Computed values

When VAlO3 in Pnma is calculated with DFT (PBE) (remark: doubtful: it includes the strain energy of another functional's geometry), the energy difference ΔE with respect to the R32 phase is 69.49 meV atom⁻¹. When KBe2BO3F2 in R32 (initial structure: C2) is calculated with PBE+D3, the energy difference ΔE with respect to the R32 phase is 0.000 meV atom⁻¹.